## TlLa3O (Pm-3m, no. 221)
DFT-r2SCAN results
density: 8.06 g/cm³
energy above competing phases: -44 meV/atom
cohesive energy: 4.88 eV/atom
states at Fermi level: 0.58 per eV per atom

## 4H-BaRhO3 (P63/mmc)
DFT-r2SCAN results
density: 6.95 g/cm³
energy above competing phases: 15 meV/atom
cohesive energy: 5.05 eV/atom
states at Fermi level: 0.49 per eV per atom

## Mg3SeS2 (P-3m1)
r2SCAN+rVV10 results
density: 3.25 g/cm³
energy above competing phases: 11 meV/atom
cohesive energy: 4.00 eV/atom

## InGa2AlO6 (Pna21)
DFT-r2SCAN results
density: 5.80 g/cm³
energy above competing phases: 32 meV/atom
cohesive energy: 5.17 eV/atom

## Ag3Mg9Y (C2/m, no. 12)
DFT-r2SCAN results
density: 3.82 g/cm³
energy above competing phases: 10 meV/atom
cohesive energy: 2.31 eV/atom
states at Fermi level: 0.52 per eV per atom

## MoRa3O6 (Fm-3m, no. 225)
DFT-r2SCAN results
density: 7.90 g/cm³
cohesive energy: 5.31 eV/atom

## Zn2RhSc3 (Cmmm, no. 65)
DFT-r2SCAN results
density: 5.73 g/cm³
energy above competing phases: 11 meV/atom
cohesive energy: 4.03 eV/atom
states at Fermi level: 0.58 per eV per atom

## Dy3CS2 (C2/m, no. 12)
DFT-r2SCAN results
density: 7.98 g/cm³
energy above competing phases: -24 meV/atom
states at Fermi level: 0.25 per eV per atom

## Heusler AlZrCo2
DFT-r2SCAN results
density: 6.97 g/cm³
energy above competing phases: -84 meV/atom
cohesive energy: 5.18 eV/atom
states at Fermi level: 0.24 per eV per atom

## In3CrO6 (Ia-3)
DFT-r2SCAN results
density: 6.66 g/cm³
energy above competing phases: 37 meV/atom
cohesive energy: 4.73 eV/atom

## Sn3Al2Y2 (C2/m, no. 12)
DFT-r2SCAN results
density: 5.59 g/cm³
energy above competing phases: 84 meV/atom
cohesive energy: 4.06 eV/atom
states at Fermi level: 0.44 per eV per atom

## Pd2BaAs2 (P4/mmm, no. 123)
DFT-r2SCAN results
density: 7.45 g/cm³
energy above competing phases: -13 meV/atom
cohesive energy: 4.05 eV/atom
states at Fermi level: 0.25 per eV per atom

## ZnMg3Se4 (Pmn21, no. 31)
r2SCAN+rVV10 results
density: 3.75 g/cm³
energy above competing phases: 25 meV/atom
cohesive energy: 3.53 eV/atom

## AlSe (P63/mmc)
rev-vdW-DF2 results
density: 3.51 g/cm³
energy above competing phases: -5 meV/atom

## Ti2V(PO4)3 (R3c)
r2SCAN+U results
density: 3.23 g/cm³
energy above competing phases: 14 meV/atom

## SnTe5 (C2, no. 5)
r2SCAN+rVV10 results
density: 6.53 g/cm³
energy above competing phases: 60 meV/atom
cohesive energy: 2.70 eV/atom
states at Fermi level: 0.47 per eV per atom

## C15 Fe2Y (Fd-3m, no. 227)
DFT-r2SCAN results
density: 6.69 g/cm³
cohesive energy: 4.44 eV/atom
states at Fermi level: 1.128 per eV per atom

## In5CdTm2 (Pbam, no. 55)
DFT-r2SCAN results
density: 9.06 g/cm³
energy above competing phases: -6 meV/atom
states at Fermi level: 0.36 per eV per atom

## Ti4CaSr3O12 (C2, no. 5)
DFT-r2SCAN results
density: 4.85 g/cm³
energy above competing phases: 10 meV/atom
cohesive energy: 6.46 eV/atom

## CuAlTe2 (I-42d)
r2SCAN+rVV10 results
density: 5.30 g/cm³
energy above competing phases: -33 meV/atom
cohesive energy: 3.60 eV/atom
measured: density 5.47 g/cm³ (chalcopyrite, 298 K)

## Nb4Ba5LiO15 (R-3m, no. 166)
DFT-r2SCAN results
density: 6.23 g/cm³
energy above competing phases: 2 meV/atom
cohesive energy: 6.34 eV/atom
states at Fermi level: 0.11 per eV per atom

## VCa2N3 (C2/c, no. 15)
r2SCAN+rVV10 results
density: 3.47 g/cm³
energy above competing phases: -143 meV/atom
cohesive energy: 5.42 eV/atom

## In2Sc2S (R-3m, no. 166)
DFT-r2SCAN results
density: 5.17 g/cm³
energy above competing phases: 103 meV/atom
cohesive energy: 4.19 eV/atom
states at Fermi level: 0.56 per eV per atom

## Y2AsBr2 (R-3m, no. 166)
DFT-r2SCAN results
density: 4.73 g/cm³
energy above competing phases: -69 meV/atom
cohesive energy: 4.73 eV/atom
states at Fermi level: 0.26 per eV per atom